Formula, Symmetry, Theory, Result
Ca₇Y, Fm3̄m, r²SCAN, mean Bader basin volume (Ca) 29.9 Å³; mean Bader basin volume (Y) 122.8 Å³
BaSrAl₄O₈, Imm2, r²SCAN, mean Bader basin volume (Ba) 25.4 Å³; mean Bader basin volume (Sr) 16.5 Å³; mean Bader basin volume (Al) 3.5 Å³; mean Bader basin volume (O) 17.2 Å³
C₁₆H₁₃Cl₂FN₂OS, P1̄, r2SCAN+rVV10, mean Bader basin volume (F) 15.9 Å³
Ti₆RuGa₃, P2₁/m, r²SCAN, mean Bader basin volume (Ti) 12.0 Å³; mean Bader basin volume (Ru) 23.1 Å³; mean Bader basin volume (Ga) 20.3 Å³
Y₆CoBi₂, P6̄2m, r2SCAN+rVV10, mean Bader basin volume (Y) 20.7 Å³; mean Bader basin volume (Co) 37.7 Å³; mean Bader basin volume (Bi) 43.8 Å³
CaPt₃, R3̄m, r²SCAN, mean Bader basin volume (Ca) 12.8 Å³; mean Bader basin volume (Pt) 20.2 Å³
CaIrInSn, Amm2, r²SCAN, mean Bader basin volume (Ca) 14.0 Å³; mean Bader basin volume (Ir) 27.2 Å³; mean Bader basin volume (In) 23.1 Å³; mean Bader basin volume (Sn) 25.0 Å³
C26H20N2S6, P-1, r2SCAN+rVV10, mean Bader basin volume (C) 9.9 Å³; mean Bader basin volume (H) 6.7 Å³; mean Bader basin volume (N) 10.4 Å³; mean Bader basin volume (S) 27.4 Å³
MgNi3Si2, P63/mmc, r²SCAN, mean Bader basin volume (Mg) 5.3 Å³; mean Bader basin volume (Ni) 13.8 Å³; mean Bader basin volume (Si) 13.3 Å³
Ba₅Sb₃H, I4/mcm, r2SCAN+rVV10, mean Bader basin volume (Ba) 31.2 Å³; mean Bader basin volume (Sb) 56.4 Å³; mean Bader basin volume (H) 14.2 Å³
CaMgGe, Pnma, r²SCAN, mean Bader basin volume (Ca) 15.2 Å³; mean Bader basin volume (Mg) 7.7 Å³; mean Bader basin volume (Ge) 46.4 Å³
FeRhPt₂, P4/mmm, r²SCAN, mean Bader basin volume (Fe) 9.6 Å³; mean Bader basin volume (Rh) 14.3 Å³; mean Bader basin volume (Pt) 16.6 Å³